DFT results

compound  symmetry  theory  computed smallest direct gap [eV]
ordered Sn₀.₅Ge₀.₂₅Si₀.₂₅O₂  P3m1  HSE06@PBE  3.697